DFT results

At the spin-polarised G0W0 from r2SCAN level, MnVO4 (space group Imma, orthorhombic) (start: r²SCAN) shows an energy of the lowest unoccupied d state above the CBM (G0W0 from r2SCAN) of 0.00 eV. At the spin-polarised G0W0 from r2SCAN level, Ti2VO5 (space group C2/c) (start: r²SCAN) shows an energy of the lowest unoccupied d state above the CBM (G0W0 from r2SCAN) of 0.00 eV. According to spin-polarised G0W0 from r2SCAN, double perovskite La2MnTiO6 (start: r²SCAN) has an energy of the lowest unoccupied d state above the CBM (G0W0 from r2SCAN) of 0.00 eV. According to spin-polarised G0W0 from r2SCAN, TiV2O4 (space group Fd-3m, cubic) (start: r²SCAN) has an energy of the lowest unoccupied d state above the CBM (G0W0 from r2SCAN) of 0.00 eV. At the spin-polarised G0W0 from r2SCAN level, hexagonal FeInO3 (start: r²SCAN) shows an energy of the lowest unoccupied d state above the CBM (G0W0 from r2SCAN) of 0.00 eV.